Mo<sub>2</sub>S<sub>2</sub>Se<sub>4</sub>W in No. 8; rVV10; hole effective mass (harmonic mean over directions): 0.885 m₀; G<sub>VRH</sub>: 32.25 GPa; VRH-averaged elastic modulus E: 80.20 GPa; ν<sub>H</sub>: 0.243
CaCuAl in I4/mmm; HSE (remark: doubtful: it includes the strain energy of another functional's geometry); energy relative to the P-62m phase: -26.49 meV atom⁻¹
tantalum tungsten boride (TaW<sub>2</sub>B<sub>6</sub>) in No. 166, uniaxially strained by -0.5% along [11-20]; mBEEF; DOS within ~0.2 eV of E<sub>F</sub>: 0.298 states/eV per atom; strain energy: 0.359 meV atom⁻¹; uniaxial stress (+ tensile, − compressive): -2.681 GPa
ordered Ga<sub>2</sub>Si<sub>0.5</sub>Ge<sub>1.5</sub>O<sub>7</sub> in No. 166; WC; computed E<sub>gap</sub>: 1.08 eV
Br<sub>4</sub>Cl<sub>2</sub>InLiNa<sub>2</sub> in No. 1; vdW-DF-cx (remark: doubtful: it includes the strain energy of another functional's geometry); Na<sub>2</sub>LiInBr<sub>6</sub>–Na<sub>2</sub>LiInCl<sub>6</sub> mixing energy (R3 endmembers as reference): 0.295 meV atom⁻¹
Co<sub>2</sub>AuSn<sub>2</sub> intermetallic in No. 156, at 3 GPa; HSE; computed E<sub>gap</sub>: 0.00 eV
LuCuSnS3 in P21/m; HSE; average electron effective mass: 0.49 m₀
erbium bismuth telluride (Er<sub>2</sub>BiTe) in No. 166; SevenNet-l3i5 (machine-learned potential) (remark: without LO-TO splitting); ω<sub>max</sub>(Γ): 102 cm^-1
Ac<sub>4</sub>N<sub>2</sub>S<sub>3</sub> in No. 12; r²SCAN; static relative permittivity: 15.8
YHfZr intermetallic in No. 156; rev-vdW-DF2; mean atomic volume: 25.0 Å³/atom
BaSr2Mg2As4 in C2/m; HSE; Ba<sub>3</sub>Mg<sub>2</sub>As<sub>4</sub>–Sr<sub>3</sub>Mg<sub>2</sub>As<sub>4</sub> mixing energy (C2/m endmembers as reference): 25.36 meV atom⁻¹
BrGaS in No. 12; BEEF-vdW; lowest Γ-point phonon frequency excluding acoustic modes (imaginary reported as negative): 35.04 cm^-1
WPtCu intermetallic in No. 129, +1% (110) biaxial strain; MACE-MPA-0 (machine-learned potential) (remark: without LO-TO splitting); ω<sub>max</sub>(Γ): 200 cm^-1
LaPd2Al in P63/mmc; r²SCAN; resistivity ρ at 300 K: 19.9 μΩ-cm
AgBaNaSe<sub>4</sub>V in No. 82; HSE; mean atomic volume: 27.9 Å³/atom
Mg2Zn3S4Se in R3m; r²SCAN (remark: without LO-TO splitting); ω<sub>max</sub>(Γ): 387 cm^-1
FGaO<sub>4</sub>W in No. 129; GGA-PBEsol; static relative permittivity: 8.6
SrMg<sub>2</sub>Cu intermetallic in No. 160; WC (remark: doubtful: it includes the strain energy of another functional's geometry); formation energy: 0.01 eV atom⁻¹
manganese aluminum germanide in No. 107; HSE (remark: without LO-TO splitting); ω<sub>max</sub>(Γ): 426 cm^-1
AlB<sub>4</sub>N<sub>5</sub> in No. 160, +1% (0001) biaxial strain; GFN1-xTB (tight binding); strain energy: 2.962 meV atom⁻¹; average in-plane stress (tensile positive): 6.712 GPa
Hf2SSe2Te in P3m1; rVV10; mean atomic volume: 26.6 Å³/atom
LaRh<sub>2</sub>ZnIn<sub>2</sub> intermetallic in No. 66; HSE (remark: doubtful); DOS within ~0.4 eV of E<sub>F</sub>: 0.483 states/eV per atom
Sc<sub>2</sub>PtPd intermetallic in No. 123; LDA; formation energy: -1.09 eV atom⁻¹
pseudobrookite magnesium dititanate; DSH; computed E<sub>g</sub>^dir: 5.912 eV [experiment: band gap 3.4 eV (pseudobrookite)]